First-principles data

compound  space group  case  method  remark  result
orthorhombic Sc5AsO4  No. 71  -  DFT-HSE06  -  DOS within ~0.2 eV of EF 0.378 states/eV per atom
tetragonal TaAg  No. 123  -  DFT-r2SCAN  -  DOS within ~0.2 eV of EF 0.818 states/eV per atom; avg. Fermi velocity vF 5.662 10⁵ m/s
orthorhombic MnPt2Al  No. 65  (010) in-plane biaxial strain of +2%  DFT-HSE06  not the ground state  DOS within ~0.2 eV of EF 0.214 states/eV per atom; spin polarization near EF 12.98 %; maximum spin magnetic moment on a single atom 4.329 μ_B
tetragonal Ca2NiGa3Al4  No. 115  -  WC  -  DOS within ~0.2 eV of EF 0.374 states/eV per atom